DFT results

r2SCAN+rVV10 gives a surface N atom (bonded to 2 Ta, and to C of the adsorbate; 0.8 Å above the adsorbate-free surface's top heavy atom) beside reacted CF (split into C (on N and Ta) and F (on Ta)) on TaN(100) (cubic, clean, distorted) (coverage 0.65 per nm²) (remark: the thin slab distorts; the surface is metastable, as it has a lower form; other products may be lower) a nitrogen–tantalum bond length of 2.05 Å and a bond length between surface N and adsorbate C of 1.38 Å.